| Crystal | Symmetry | System | Theory | Remark | Result | observed |
|---|---|---|---|---|---|---|
| SnGe13 | Cm | neutral Ge vacancy (site 5 of 13), 42-atom cell, Ge-rich | HSE06 hybrid DFT | doubtful: it includes the strain energy of another functional's geometry | formation energy 2.92 eV | - |
| Ba2PdCu3Sb4 | P-4m2 | neutral Cu vacancy (4-fold site), 30-atom cell, from the pure elements | PET-OMat-S (machine-learned potential) | - | formation energy 0.28 eV | - |
| CuSeY₂ | R3̄m, rhombohedral | substitutional La on the Y site, 1-in-14 replacement | r2SCAN meta-GGA | - | lattice constant a 3.955 Å; lattice constant c 21.34 Å; mean distance from the doped site to its 6 nearest neighbours 2.991 Å; change in volume per atom 1.244 % | - |
| Zn2SiO4 | I-42d | Ti substituting for Si, 1 in 4 | HSE12 | - | theoretical widest gap near the Fermi level 5.317 eV; theoretical gap between filled and empty levels 5.317 eV | undoped Zn2SiO4 (willemite, R-3): band gap = 5.4 eV |
| Ta₈Ti | I4/mmm, tetragonal | (100) slab, thickness t = 19.6 Å | r2SCAN meta-GGA | - | density of states within about 0.2 eV of the Fermi level 1.220 states/eV per atom | - |
| FeSbSe | P2₁/c, monoclinic | - | DFT-LDA | - | theoretical smallest direct gap 0.574 eV | - |
| Pb₆S₂Se₃Te | C2, monoclinic | - | BEEF-vdW | - | theoretical band gap 0.52 eV | - |
| HfRu₃Sc₂ | P4/mmm, tetragonal | (101) slab, thickness t = 9.1 Å | r2SCAN meta-GGA | - | mean distance to the nearest neighbour 2.660 Å; distance between the film's outermost nuclei 7.794 Å; shortest distance between two atoms 2.556 Å | - |
| InMnPd₆ | P4/mmm, tetragonal | neutral Pd on the In site, 32 atoms per supercell, pure elements as reference | r2SCAN+rVV10 | - | formation energy 1.82 eV | - |
| Cu₂DySi₂ | I4/mmm, tetragonal | - | SOGGA | doubtful: it includes the strain energy of another functional's geometry | formation energy -0.68 eV/atom | - |
| AuRbS₂Se | C2/c, monoclinic | - | GLLB-SC | - | theoretical band gap 3.04 eV | - |
| C₄Hf₅N | C2/m, monoclinic | - | r2SCAN meta-GGA | - | shortest distance between two atoms 2.286 Å | - |